Calculated properties

| Formula | Case | Functional | Remark | Electron affinity (EA) from the bulk conduction band minimum, higher-vacuum-level face [eV] | Electron affinity χ of the lower-E_vac face, referenced to the bulk conduction band minimum [eV] |
|---|---|---|---|---|---|
| a free-standing (011) film of 8 cation layers cut from non-polar orthorhombic (Pbcn) Hf0.5Zr0.5O2 | indexed on a 4.9 × 5.7 × 5.2 Å cell, Hf and Zr in alternate planes, with 3 H2O taken up on each face per 38 Å² cell | r2SCAN+rVV10 | not checked against measurements; sensitive to the arrangement of H; the k-mesh can miss a band edge | 1.55 | 1.30 |